DFT results

Formula  Case  Method  Remark  Result
molecule of O₂ occupying an interstice in an amorphous oxide of Ga and Zn in the atomic ratio 1:1  at the edge of a void, where it stays an S = 1 O₂ molecule at net charge 0, one O with no metal neighbor and the other attached to Zn at 2.39 Å  HSE06 (relaxed in HSE06)  a learned potential made the glass; not checked against measurements, and a related check on crystals missed; one site in one model  transition level below conduction band (0/-2) 0.86 eV; transition level below conduction band (0/-1) 1.20 eV; transition level below conduction band (-1/-2) 0.53 eV
amorphous InGaZnO4 (cooled at 3 K/ps)  Ga atom (with a share of the trapped electrons; neighbours O at 1.88, 1.90, 1.98 and 2.01 Å; nearest metal In at 2.62 Å; 4.37 Å from the defect) at interstitial H (charge -1; as a hydroxyl; nearest metals Ga at 2.2 Å, In at 2.5 Å, Zn at 2.6 Å, Ga at 2.7 Å and Ga at 2.8 Å)  DFT (r2SCAN)  such values missed their lab check; a learned potential made the glass; it may ionize in a larger cell; metals trap two of the electrons, and in HSE06 such forms are almost never as stable as charge +1; includes a lasting rearrangement of the glass; the sign means little, as η is near 1  quadrupole coupling C_Q of ⁷¹Ga 7.3 MHz; field-gradient asymmetry η 0.93